HSE06-D3(BJ)//r²SCAN+rVV10 with a ωB97M-V cluster correction predicts that the reaction O-Zr(NEtMe)3* + N2H4 → O-Zr(NEtMe)2(NHNH2)* + HNEtMe (co-reactant's ligand exchange; following O-H* + Zr(NEtMe)4 → O-Zr(NEtMe)3* + HNEtMe; the grafted Zr is bonded to one O and one OH of the surface) on α-cristobalite SiO₂(101) surface with 4.9 single silanol groups/nm² (1.63 nm² cell) (remark: r2SCAN+rVV10 missed its lab check on barriers; a barrierless path may exist; a higher saddle may lie on the way; a lower path may exist) has an activation barrier (from the adsorbed state) of 0.84 eV and a transition-state energy (relative to the separated reactants) of 0.01 eV.